DFT results

[DFT (LDA)] Ti2Ir2Au (P4/mbm), Pd_{Ir} center, 1 in 12: DOS near E_F (about ±0.4 eV) = 0.645 states/eV per atom
[LDA+U] MnAs2F12, V_{F}^0 center (site 5 of 6) in a sheet, 45-atom cell (remark: doubtful): ionisation energy = 7.79 eV